We ran PBEsol on potassium niobate (KNbO3) [C2/m, No. 12] and found that its average of the 4 shortest interatomic distances from the K site is 2.583 Å.